MgO₄Tl₂ (Fd-3m), (1 0 0) surface plane by r2SCAN (remark: may be polar) -> surface energy σ 1.13 J m-2
NaLi5MgTe4 (R3m) by optB86b-vdW -> ΔE_f -0.99 eV/atom
C₄CaZn (P6/mmm) by r²SCAN+rVV10 -> shear modulus G 69 GPa, elastic modulus 169 GPa
Ca₄Li₄S₅Si₂ (R-3m) by HSE06 -> computed energy gap 0.00 eV
Ca₂F₆Pb (I4/mmm) by HSE06 -> computed energy gap 6.02 eV
GdLiMg₅O₁₂Sr₅ (P2₁/m) by r2SCAN (remark: the magnetic order is undecided) -> net spin moment 0.29 μB/atom
CN₃Ta₄ (P6₃/mmc), (10-14) surface plane by r2SCAN -> surface energy σ 2.95 J m-2
Th16Au15In16 (I-43m), neutral In vacancy by r2SCAN -> change in total supercell magnetisation on introducing a vacancy 0.00 μ_B
Bi₂HfO₁₂Sc₂Sn (Cmm2) by HSE06 -> computed energy gap 2.79 eV
AgBO₂ (Cc) by DD-RSH-CAM with spin-orbit coupling -> computed minimum direct energy gap less the fundamental gap with the dielectric-dependent range-separated hybrid DD-RSH-CAM 0.06 eV
Bi₂Ca₂O₇ (Pnma), (1 1 0) surface plane by r2SCAN -> E_vac − E_VBM 6.78 eV
ordered Ba₀.₂Ca₀.₈S (I4/mmm), (1 1 0) surface plane by r2SCAN -> E_vac − E_VBM 4.44 eV